Calculated properties

formula; method; remark; bond dissociation energy at 0 K [eV]
unimolecular decomposition of AlCl(OH2)(g) to Al(OH2)(g) and Cl(g); PBE0-D3(BJ)//ωB97X-D3(BJ); "not checked against measurements; a structure keeps a stray imaginary mode"; 5.07
unimolecular decomposition of ReOCl(g) to ReO(g) and Cl(g); PBE0-D3(BJ)//ωB97X-D3(BJ); "not checked against measurements; a ground state's spin is unsure; lacks the spin-orbit correction"; 4.72
the gas-phase dissociation PdCl2(PMe3) → PdCl2 + PMe3; PBE0-D3(BJ)//ωB97X-D3(BJ); not checked against measurements; 3.07
gas-phase dissociation AlMe2Cl → AlMe2 + Cl; CCSD(T)//ωB97X-D3(BJ); not checked against measurements; 5.28
gas-phase dissociation Bi(OtBu)3 → Bi(OtBu)2 + OtBu; B2GP-PLYP-D3(BJ)//ωB97X-D3(BJ); not checked against measurements; 2.94
gas-phase dissociation TaCl(OEt) → Ta(OEt) + Cl; CCSD(T)//ωB97X-D3(BJ); "not checked against measurements; a ground state's spin is unsure; spin-contaminated"; 5.31
unimolecular decomposition of GeCl3(NSi2H6)(g) to GeCl2(NSi2H6)(g) and Cl(g); PBE0-D3(BJ)//ωB97X-D3(BJ); not checked against measurements; 3.84
the gas-phase dissociation CoBr(CO) → CoBr + CO; B2GP-PLYP-D3(BJ)//ωB97X-D3(BJ); "not checked against measurements; spin-contaminated; an electronic state is unsure"; 2.68